Formula, Symmetry, System, Method, Result
Ni4Ge3Si, "P21/m, No. 11", -, r²SCAN, E_form -0.31 eV/atom
VMnCoGa, "F-43m, No. 216", -, "Meep, on r2SCAN", extinction ratio of the wire-grid polariser at a wavelength of 365 nm 39.1 dB; wire-grid transmission for the passed polarisation at 365 nm 65 %
SnSe2, "Fd-3m, No. 227", temperature: 600, r²SCAN, lattice thermal conductivity κL in the c direction at 600 K from the phonon BTE with the r2SCAN functional 1.87 W m⁻¹ K⁻¹
YMn2O6, "P-31m, No. 162", -, r²SCAN, highest magnetic moment on any atom 2.30 μ_B; Js 0.58 T; Fermi-level spin polarization magnitude 100 %; energy by which FM order is favored over the best competing order 9 meV per magnetic atom
LaMg2Bi2, P-3m1, -, r2SCAN+rVV10, G 21 GPa; tensile modulus 55 GPa
Lu2AgHg, "Fm-3m, No. 225", -, PBEsol, V/N 22.3 Å³/atom
Zr4NiZn, "P4/mmm, No. 123", -, r²SCAN, incompressibility 114 GPa
Hf2TiO6, "Pbcn, No. 60", gap: G0W0, the Bethe-Salpeter equation (on r2SCAN's bands), S1 exciton binding energy (BSE) 1.009 eV; energy of the first bright exciton relative to the lowest singlet exciton 207 meV; energy of the first non-dark singlet exciton relative to the lowest singlet 97 meV; total oscillator strength density of the lowest-lying bright exciton 0.64 per nm³; oscillator strength of the first bright exciton along its strongest polarization direction 1.9 per nm³; singlet–triplet energy gap ΔEST 67.8 meV